tetragonal lutetium hafnium nitride LuHfN2 in P4/mmm / r2SCAN meta-GGA / average volume per atom 12.3 Å^3/atom
LiCu2Sn in P63/mmc / the RPA on formation and cohesion (on r2SCAN's orbitals) / RPA cohesive energy 3.06 eV/atom